AlB2-type zirconium diboride, +1% biaxial strain in the (10-10) plane by PBEsol (remark: without LO-TO splitting) → maximum zone-center phonon frequency (no LO-TO splitting) 789 cm⁻¹
tetragonal CuAuZnGeSe₄ in I4̄ by r2SCAN (remark: without LO-TO splitting) → maximum zone-center phonon frequency (no LO-TO splitting) 244 cm⁻¹
tetragonal WOCl₄ (tungsten oxytetrachloride) in I4, +0.5% biaxial strain in the (001) plane by rVV10 (remark: without LO-TO splitting) → maximum zone-center phonon frequency (no LO-TO splitting) 768 cm⁻¹
monoclinic CsSnF₂Br in Cm, +1.5% uniaxial strain along [010] by PBEsol (remark: without LO-TO splitting) → maximum zone-center phonon frequency (no LO-TO splitting) 392 cm⁻¹
orthorhombic Ag₃Sn, +1.5% uniaxial strain along [010] by r2SCAN (remark: without LO-TO splitting) → maximum zone-center phonon frequency (no LO-TO splitting) 153 cm⁻¹
PtCu3Ag2 in P-3m1 by r2SCAN (remark: without LO-TO splitting) → maximum zone-center phonon frequency (no LO-TO splitting) 223 cm⁻¹
tetragonal HfPt₅Al in P4/mmm by SevenNet-0 (machine-learned potential) (remark: without LO-TO splitting) → maximum zone-center phonon frequency (no LO-TO splitting) 330 cm⁻¹
trigonal CsAg₂ScP₂O₈ in P3̄m1 by HSE06 (remark: without LO-TO splitting) → maximum zone-center phonon frequency (no LO-TO splitting) 1153 cm⁻¹
orthorhombic Mg₂ZnSSe₂ in Imm2 by PBEsol (remark: without LO-TO splitting) → maximum zone-center phonon frequency (no LO-TO splitting) 338 cm⁻¹
pyroxene-type BiGaO₃, +1.2% uniaxial strain along [001] by r²SCAN+D4 (remark: without LO-TO splitting) → maximum zone-center phonon frequency (no LO-TO splitting) 744 cm⁻¹
LuCuSe2 in R-3m by HSE06 (remark: without LO-TO splitting) → maximum zone-center phonon frequency (no LO-TO splitting) 307 cm⁻¹
1T-titanium ditelluride, +1.5% uniaxial strain along [1-100] by rev-vdW-DF2 (remark: without LO-TO splitting) → maximum zone-center phonon frequency (no LO-TO splitting) 265 cm⁻¹
rhombohedral InSnO₂ in R3̄m by SevenNet-0 (machine-learned potential) (remark: without LO-TO splitting) → maximum zone-center phonon frequency (no LO-TO splitting) 507 cm⁻¹
rhombohedral SrMgS₂O₈ in R3̄, -1.5% biaxial strain in the (0001) plane by MACE-MPA-0 (machine-learned potential) (remark: without LO-TO splitting) → maximum zone-center phonon frequency (no LO-TO splitting) 1115 cm⁻¹
trigonal SnSi₂Ge₃ in P3m1 by PET-OMat-S (machine-learned potential) (remark: without LO-TO splitting) → maximum zone-center phonon frequency (no LO-TO splitting) 423 cm⁻¹
Mg4ZnAl in I422 by PBEsol (remark: without LO-TO splitting) → maximum zone-center phonon frequency (no LO-TO splitting) 322 cm⁻¹
orthorhombic HfZrCoNi in Amm2, +1% biaxial strain in the (001) plane by r2SCAN (remark: without LO-TO splitting) → maximum zone-center phonon frequency (no LO-TO splitting) 217 cm⁻¹
trigonal CsLiHgF₆ in P3m1 by r2SCAN (remark: without LO-TO splitting) → maximum zone-center phonon frequency (no LO-TO splitting) 482 cm⁻¹
tetragonal MgTlP in P4/nmm by PBEsol (remark: without LO-TO splitting) → maximum zone-center phonon frequency (no LO-TO splitting) 296 cm⁻¹
orthorhombic Ga₄P₂AsSb in Pmm2 by PET-MAD-S 1.6 (machine-learned potential) (remark: without LO-TO splitting) → maximum zone-center phonon frequency (no LO-TO splitting) 339 cm⁻¹
rhombohedral Sn₄SSeTe₂ in R3̄m, at 1.5 GPa by r2SCAN (remark: without LO-TO splitting) → maximum zone-center phonon frequency (no LO-TO splitting) 193 cm⁻¹
Nb4Mo3Pt in Pmmm by PBEsol (remark: without LO-TO splitting) → maximum zone-center phonon frequency (no LO-TO splitting) 257 cm⁻¹
tetragonal MgYScAu₂ in I4̄m2 by r2SCAN (remark: without LO-TO splitting) → maximum zone-center phonon frequency (no LO-TO splitting) 322 cm⁻¹
rhombohedral CaCd₂Zn₂Te₅ in R3m by r2SCAN (remark: without LO-TO splitting) → maximum zone-center phonon frequency (no LO-TO splitting) 232 cm⁻¹
theta-dinickel silicide by HSE06 (remark: without LO-TO splitting) → maximum zone-center phonon frequency (no LO-TO splitting) 402 cm⁻¹
L12 CrNi₃, +1% uniaxial strain along [001] by PBEsol (remark: without LO-TO splitting) → maximum zone-center phonon frequency (no LO-TO splitting) 287 cm⁻¹
Hf5Te in C2/m by r2SCAN (remark: without LO-TO splitting) → maximum zone-center phonon frequency (no LO-TO splitting) 153 cm⁻¹
orthorhombic CaYCuSe₃ in Cmcm by PBEsol (remark: without LO-TO splitting) → maximum zone-center phonon frequency (no LO-TO splitting) 216 cm⁻¹
BiSF in P3m1 by vdW-DF3-opt2 (remark: without LO-TO splitting) → maximum zone-center phonon frequency (no LO-TO splitting) 276 cm⁻¹
cubic Rb₂SCl₆ in Fm3̄m, -0.5% uniaxial strain along [111] by PBEsol+D3(BJ) (remark: without LO-TO splitting) → maximum zone-center phonon frequency (no LO-TO splitting) 360 cm⁻¹
Cd3Hg5S6Se2 in P3m1 by MACE-MPA-0 (machine-learned potential) (remark: without LO-TO splitting) → maximum zone-center phonon frequency (no LO-TO splitting) 266 cm⁻¹
rhombohedral CdHfN₂ in R3̄m by PBEsol (remark: without LO-TO splitting) → maximum zone-center phonon frequency (no LO-TO splitting) 602 cm⁻¹